Computed values

Formula  Space group  Case  Theory  Result
(100) IrSbTe surface  P2₁3  -  DFT (r2SCAN)  surface energy σ 1.1 J/m2
CoTe₂O₅  Pnma  -  r2SCAN+U  maximum altermagnetic spin splitting 0.11 eV; average altermagnetic spin splitting 0.013 eV; E(lowest non-altermagnetic order) − E(lowest altermagnetic order) 1.1 meV per magnetic atom
GaSiO₃  I4₁/a  -  hybrid DFT (HSE06)  theoretical min. direct gap 4.39 eV
Zr₆C₃O₂  C2/m  -  DFT (r2SCAN)  average volume per atom 14 Å³ per atom
Heusler Co2ZrSn  Fm-3m  (331) surface  DFT (r2SCAN)  E_vac − EF 3.7 eV
LiCN  Pnma  (011) surface  DFT (r2SCAN)  VBM depth below vacuum 7.5 eV
Fe₄AlSi₃ (iron aluminum silicide)  R3  -  DFT (r2SCAN)  shear modulus μ 117 GPa; Young's modulus 289 GPa
CaAu₂Cd₅ intermetallic  Immm  -  DFT-PBEsol  magnetization M 0.0 μ_B/atom
Er2Ni2Al  Immm  -  DFT (r2SCAN)  shear modulus μ 41 GPa; Young's modulus 109 GPa
TlFeF₆ (thallium iron fluoride)  R3̄  (112̄0) face  r2SCAN+U  surface energy σ 0.6 J/m2
GdAsO3  P21/c  -  DFT (r2SCAN)  mass per unit volume 7.17 g/cm³; E_hull (compound itself excluded from the hull) 43 meV per atom; atomisation energy per atom 5.63 eV/atom
Y₄CoTe (yttrium cobalt telluride)  Pnma  -  DFT (r2SCAN)  average volume per atom 26 Å³ per atom